Calculated properties

At the DFT-r2SCAN level, Zn on Mo's site in MoC in P-6m2 (remark: not checked against measurements) shows a heat of solution of zinc (references: bulk Zn and bulk Mo) of 4.22 eV.

According to DFT-r2SCAN, an interstitial vanadium atom in IrSi (iridium monosilicide) in Pnma, #62 (remark: not checked against measurements) has a solution energy of V relative to bulk V of 1.54 eV.

At the optB86b-vdW on r2SCAN geometries level, a Sn-on-Au substitution in AuAl2 (purple plague) in Fm-3m, #225 (chemical potentials bounded by the elemental phases or spontaneous vacancy formation, competing compounds not considered) (remark: not checked against measurements) shows a heat of solution of bulk tin at the Au-rich limit of 2.12 eV and a heat of solution of bulk tin at the Al-rich limit of 0.80 eV.

According to RPBE on r2SCAN geometries, Pd on Ta's site in Ta in P42/mnm (the lowest of the inequivalent sites) (remark: not checked against measurements) has a solution energy of Pd relative to bulk Pd of -0.77 eV.

At the RPBE on rescaled r2SCAN geometries level, C bound to the N vacancy in MoN (molybdenum mononitride) in Pnma, #62 (C–Mo coordination number 6, E_f(V_N) included, reference states: diamond and elemental N) (remark: not checked against measurements; the defect's cell may have distorted, which slightly raises its energy) shows a heat of solution without zero-point correction of 0.46 eV.

At the RPBE on r2SCAN geometries level, an interstitial Cr atom in Ta2C (tantalum hemicarbide) in P-3m1, #164 (remark: not checked against measurements) shows a solution energy of Cr relative to bulk Cr of 4.95 eV.

According to DFT-r2SCAN, an Y-on-Al substitution in Ru2Al3 in I4/mmm, #139 (most favorable crystallographically distinct site) (remark: not checked against measurements) has a heat of solution of yttrium (references: bulk Y and bulk Al) of 1.60 eV.

At the DFT-r2SCAN level, La on W's site in WC in P-6m2 (rich limits set by the pure elements or spontaneous vacancies, ignoring other compounds) (remark: not checked against measurements; may not be converged with the cell's size) shows a heat of solution of bulk lanthanum at the W-rich limit of 7.19 eV and a heat of solution of bulk lanthanum at the C-rich limit of 6.73 eV.

At the DFT-r2SCAN level, a Ni-on-C substitution in Ti2CN in I41/amd, #141 (chemically ordered alloy) (remark: not checked against measurements) shows a Ni impurity formation energy, referenced to bulk Ni and diamond of 3.78 eV.

At the RPBE on r2SCAN geometries level, a Na-on-Nb substitution in Nb2N (diniobium nitride) in P-31m, #162 (chemical potentials bounded by the elemental phases or spontaneous vacancy formation, competing compounds not considered) (remark: not checked against measurements) shows a heat of solution of bulk sodium at the Nb-rich limit of 2.61 eV and a heat of solution of bulk sodium at the N-rich limit of 1.39 eV.

According to r2SCAN+rVV10 on rescaled r2SCAN geometries, interstitial C in NbN in P-6m2 (most stable site, C takes a site of N and pushes that atom out, C next to 1 N, host N displaced off the lattice sites, C taken from diamond) (remark: not checked against measurements) has a heat of solution without zero-point correction of 5.23 eV.

At the RPBE on r2SCAN geometries level, a Re-on-Zr substitution in ZrN (zirconium nitride) in Fm-3m, #225 (chemical potentials bounded by the elemental phases or spontaneous vacancy formation, competing compounds not considered) (remark: not checked against measurements) shows a heat of solution of bulk rhenium at the Zr-rich limit of 4.35 eV and a heat of solution of bulk rhenium at the N-rich limit of 2.38 eV.